Calculated properties

Q: What does DD-r²SCANH give for silicon(IV) selenide [C2221, orthorhombic]?
A: The calculated Eg (direct) is 3.304 eV.